DFT results

ordered Hf0.5Zr0.375Ti0.125 (Pmn21, No. 31) by TPSS -> average DOS within approximately ±0.4 eV of the Fermi level 1.095 states/eV per atom
3R-YCuO2, Pb_Y, 1 in 7 by DFT (PBEsol) -> energy of substitution 7.01 eV